First-principles data

NbReMo2S8 (space group P-6m2); GFN1-xTB (tight binding) (remark: doubtful: it relaxed to a cell whose proportions differ from the given one's by over 8%); DOS near EF (about ±0.4 eV) 0.410 states/eV per atom
Hg₂PBr (space group R3m), -1.5% equibiaxial strain in (0001); PBE+D3(BJ); out-of-plane strain ε⊥ for the (0001) orientation 0.898 %
Cd₂SSe (space group P3m1), -3% equibiaxial strain in (0001); PBEsol; min. optical phonon freq. at Γ (imag. as negative) 33.78 cm-1
CoNiAl2 (space group Cmmm); PBE; volume 11.9 Å³/atom